Relaxed structures from a DFT study of the reaction MoBr4* → MoBr3* + Br* on Si-terminated Mo3Si(110) precovered with 14.8 H per nm²

They can include metastable forms and reference structures, such as a clean host or a free molecule. Learned potentials proposed many of the starting structures, and made any amorphous part.

A slab (H20Mo48Si24), relaxed in rev-vdW-DF2 with the first 32 atoms held:
92
Lattice="11.9807 0 0 -3.9936 11.2955 0 0 0 25" pbc="T T F"
Si 5.99 0 6
Si 9.984 1.412 6
Si 1.997 2.824 6
Si 5.99 4.236 6
Si -1.997 5.648 6
Si 1.997 7.06 6
Si 5.99 8.472 6
Si -1.997 9.884 6
Mo 0.499 0.706 6.865
Mo 3.494 0.706 6.865
Mo -0.499 3.53 6.865
Mo 8.486 3.53 6.865
Mo 4.493 6.354 6.865
Mo 7.488 6.354 6.865
Mo 0.499 9.178 6.865
Mo 3.494 9.178 6.865
Mo 7.987 0.706 7.729
Mo 5.99 2.118 7.729
Mo 3.994 3.53 7.729
Mo 1.997 4.942 7.729
Mo 0 6.354 7.729
Mo -1.997 7.766 7.729
Mo 7.987 9.178 7.729
Mo 5.99 10.589 7.729
Mo 1.498 2.118 8.594
Mo 10.483 2.118 8.594
Mo 6.489 4.942 8.594
Mo 9.485 4.942 8.594
Mo 2.496 7.766 8.594
Mo 5.491 7.766 8.594
Mo -1.498 10.589 8.594
Mo 1.498 10.589 8.594
Si 11.971 0.007 9.438
Si 3.992 1.404 9.422
Si 7.99 2.812 9.443
Si 0.002 4.231 9.43
Si 3.999 5.637 9.438
Si 7.982 7.063 9.421
Si -0.005 8.476 9.39
Si 3.982 9.88 9.429
Mo 9.419 0.65 10.309
Mo 6.506 0.781 10.34
Mo 5.496 3.445 10.307
Mo 2.535 3.586 10.347
Mo 1.434 6.291 10.288
Mo -2.558 9.126 10.324
Mo 6.54 9.247 10.296
Mo -1.45 6.403 10.367
Mo 1.969 0.679 11.13
Mo -0.003 2.117 11.148
Mo 9.985 3.563 11.123
Mo 7.988 4.948 11.088
Mo 3.993 7.72 11.125
Mo 1.969 9.145 11.106
Mo -0.02 10.554 11.122
Mo 5.97 6.346 11.168
Mo 8.398 7.736 12.016
Mo 4.394 10.45 11.989
Mo 4.378 1.963 12.107
Mo 0.447 4.797 12.127
Mo 3.495 5.012 12.139
Mo -0.429 7.846 12.134
Mo 7.528 10.698 12.294
Mo 7.554 2.226 12.443
H 3.291 0.413 12.531
H 8.667 3.825 12.513
H 7.439 6.08 12.485
H 3.271 8.966 12.475
H 0.644 9.458 12.519
H 0.726 0.893 12.57
Si 9.871 1.268 12.642
H -0.676 3.237 12.562
Si 5.775 4.127 12.705
Si 1.933 6.972 12.685
Si 6.024 8.571 12.674
Si 6.027 0.151 12.855
Si 2.117 2.805 12.883
Si -1.738 5.777 12.9
Si -2.101 9.779 12.875
H 2.027 4.578 13.33
H 10.832 0.377 13.719
H 6.932 3.424 13.716
H -0.935 7.282 13.727
H 4.39 1.915 13.837
H 8.879 2.056 13.755
H -0.175 4.976 13.77
H 7.023 1.483 13.9
H 7.853 10.282 13.934
H 9.505 5.541 14.181
H -1.606 10.224 14.221
H 1.863 10.78 14.186
H 1.662 2.416 14.254
